Crystal & Space group & System & Theory & Ionization potential [eV] \\
\hline
Ga$_2$AlPAs$_2$ & P3m1 & (11$\bar{2}$0) surface plane, 10.0 Å thin film & DFT (PBE) & 5.2 \\
In$_2$Ga$_2$P$_3$Bi & Cm & (010) surface plane, 8.2 Å thin film & DFT-LDA & 5.0 \\